First-principles data

vdW-DF gives the (010) surface of PdNiGe2 (space group P21/m) (5.2 Å film) a work function of 4.3 eV. DFT (PBEsol) gives the (010) facet of Pt5NiSi3 (space group Amm2) (t_film = 5.6 Å) a work function of 5.3 eV.